SrSb₄O₆Br₂ (I4/mmm, tetragonal) (+0.75% biaxial strain in the (001) plane) was studied in vdW-DF3-opt1, where its volume equals 17.8 Å³ per atom.

Within r²SCAN, Sr₂CuPd₃P₄ (strontium copper palladium phosphide) (P4̄m2, tetragonal) (+1.5% biaxial strain in the (001) plane) is found to have a volume of 18.2 Å³ per atom.